First-principles data

Within PBEsol on r2SCAN geometries, V interstitial in a-W₅₀Si₂₀N₃₀ (starting positions at the largest voids, after relaxation, mean over sites) (remark: the same calculation in r2SCAN missed its lab check; a learned potential made the glass; the glass settled further at some sites; single hops understate the barrier to diffusion) is found to have a barrier of the easiest single hop of 1.65 eV and a solution energy at the easiest hop's saddle (against bulk V) of 0.60 eV. a •In≡P2O dangling bond with an added F, near the Al₂O₃/InP(001) interface with In termination (0.3 Å from interface 2 on the InP side, bottom cation-terminated InP(001) surface in contact with Al₂O₃) was studied in HSE06 hybrid DFT (remark: one site in one model; the site was built around H, so may be tight; a lower structure may be missing; the passivant also bonds to other atoms; not checked against measurements), where its binding energy (positive if bound) relative to a free F atom (charge 0 before and after) equals 5.47 eV. An In atom (bonded to 6 O at 2.07 to 2.37 Å) in amorphous indium-gallium oxide (3:1 In:Ga) (defect-free, melt-quenched sample 7) was studied in r2SCAN meta-GGA (remark: such values missed their lab check, which had only other elements; a learned potential made the glass), where its quadrupole coupling C_Q of ¹¹⁵In equals -196 MHz and its field-gradient asymmetry η equals 0.43. Within PW6B95-D3(BJ)//ωB97X-D3(BJ), the homogeneous gas-phase protolytic reaction between Sn(CH₃)₃Cl and HCl producing Sn(CH₃)₂Cl₂ and CH₄ is found to have a reaction enthalpy at 298 K of -118.0 kJ/mol.